Q: What does r2SCAN meta-GGA give for Rh4CuAl3 [#47]?
A: The volume is 13.1 Å³ per atom.